When tetragonal Pb2HfCaO6 [P4mm] is calculated with HSE (remark: doubtful: two programs disagree under PBEsol), the mean distance from the Ca site to its 12 nearest neighbours is 2.930 Å.